Calculations on a Ta_W center in K3HWOS4 (space group Pmn21, No. 31) (1 in every 4 substituted) with CAM-B3LYP yield a calculated E_gap (HOMO-LUMO) of 3.327 eV, a total magnetization of the cell of 1 μ_B and a largest on-site spin moment of 0.267 μ_B.
Calculations on RbSr2TaO5 (space group Immm, No. 71) with DFT-PBEsol yield a me* of 1.40 m₀.
With HSEsol, we obtain for the YLuO3 (11-20) surface (space group R3c, No. 161) (d_slab = 8.5 Å) a calculated bandgap of 4.64 eV.
Calculations on a Pd_Te^{0} center in Pd3Te2 (space group R32, No. 155) (35 atoms/cell) with DFT-r2SCAN yield an average outward displacement of the defect's nearest neighbors of -0.018 Å and a greatest distance moved by any host atom of 0.100 Å.
Calculations on the Ta6Cr5Mn (001) surface (space group Immm, No. 71) (d_slab = 13.0 Å) with DFT-HSE06 yield a calculated bandgap of 0.00 eV.
Calculations on a V_S^{0} center in lithium sulphate (space group Cmcm, No. 63) (42-atom cell, chemical potentials of the pure elements) with DFT (LDA) (remark: doubtful: it includes the strain energy of another functional's geometry) yield an E_f of 8.60 eV.
With BEEF-vdW, we obtain for the In3Se2S2 (110) surface (space group C2/m, No. 12) (d_slab = 14.8 Å) an IP of 5.62 eV.
Calculations on a Ga_P^{0} center (site 1 of 6) in InGa5P6 (space group Pm, No. 6) (24-atom cell, chemical potentials of the pure elements) with r²SCAN+D3(BJ)-ATM yield an E_f of 2.51 eV.
With DFT-r2SCAN, we obtain for the (11-20) surface of In4P3Sb (space group R3m) (10.7 Å film) a surface energy γ of 0.55 J m⁻².
Calculations on the (001) surface of Ni8ZnSi2 (space group Immm) (15.8 Å film) with DFT-r2SCAN yield an E_vac − EF of 5.01 eV.
Calculations on Pb substituting for Mo in MoPd6Al (space group P4/mmm) (1 in 4) with rMS-RPBEl yield a mean density of states in a window of roughly ±0.4 eV centred on EF of 0.562 states/eV per atom, a spin polarization P close to the Fermi level of 21.01 %, a total magnetization of the cell of 2.25 μ_B and a largest on-site spin moment of 0.808 μ_B.
With DFT-PBEsol, we obtain for a (11-20) slab of Gadox (Gd2O2S) (d_slab = 3.8 Å) an electron affinity of 2.54 eV.
With r²SCAN+D3(BJ), we obtain for a two-dimensional (2D) nanosheet of ZrBrCl (space group R3m, No. 160) (2L) a me* of 0.87 m₀.
Calculations on the ZrIn2 (001) surface (space group I41/amd, No. 141) (d_slab = 6.8 Å) with DFT-PBEsol (remark: doubtful) yield a mean density of states in a window of roughly ±0.2 eV centred on EF of 0.504 states/eV per atom.
With DFT-PBEsol, we obtain for a Pd_Ag^{0} center (6-fold site) in Ba3Pd2Ag7 (space group C2/m, No. 12) (36 atoms/cell) an average outward displacement of the defect's nearest neighbors of -0.011 Å and a greatest distance moved by any host atom of 0.048 Å.
With DFT-r2SCAN, we obtain for Al5N2PAs2 (space group Imm2, No. 44) a cell volume per atom of 16.4 Å³ per atom.